DFT-LDA run on monoclinic MoTaSe4 (Cm, no. 8), 2D sheet, 1 layer thick finished: D(E_F) = 0.533 states/eV per atom
revPBE run on rock-salt HfC (Fm-3m) finished: D(E_F) = 0.146 states/eV per atom